{"compound": "CsIrS₂(112̄0) slab", "space_group": "P6₃/mmc, hexagonal", "system": "5.6 Å film", "method": "DFT-r2SCAN", "calculated band gap [eV]": 0.00}
{"compound": "SrMg₂Ir₂", "system": "film, in (100) orientation,, about 11 Å thick (on the ordered crystal's own axes), with Rh for the outermost Ir", "method": "DFT-HSE06", "calculated band gap [eV]": 0.00}
{"compound": "Ti₄AuAsN₂(112̄0) slab", "space_group": "P6̄m2, hexagonal", "system": "6.1 Å film", "method": "DFT-HSE06", "calculated band gap [eV]": 0.00}
{"compound": "PtNb₂S₆", "space_group": "C2/m, monoclinic", "method": "TM", "calculated band gap [eV]": 0.00}
{"compound": "CsVCl₆(110) slab", "space_group": "F4̄3m, cubic", "system": "7.1 Å film", "method": "HISS", "calculated band gap [eV]": 2.69}
{"compound": "Fr₂ScInCl₆(110) slab", "space_group": "Fm3̄m, cubic", "system": "11.6 Å film", "method": "HSEsol", "calculated band gap [eV]": 3.47}
{"compound": "IrPTe", "space_group": "Pca21", "system": "(010) surface, 12.1 Å film", "method": "HISS", "calculated band gap [eV]": 1.56}
{"compound": "Y₈CoCu₃S₄", "space_group": "Cm, monoclinic", "method": "DFT-HSE06", "calculated band gap [eV]": 0.00}